r2SCAN on HSE06 geometries predicts that a N atom occupying an O lattice site (N$_{\mathrm{O}}$) in periclase (magnesium oxide) (charge +2, spin 1/2, about C2v symmetry, nucleus: Mg with 5 O at 1.93 to 2.16 Å and 1 N at 1.98 Å, 1.98 Å from the atom with the most spin, mean of 2 alike) (remark: this charge is never the stable one; the isotropic part lacks core polarization) has an A$_{iso}$(²⁵Mg) of 2.18 MHz and an axial component b of the ²⁵Mg hyperfine tensor (A$_{∥}$ = A$_{iso}$ + 2b) of -0.27 MHz.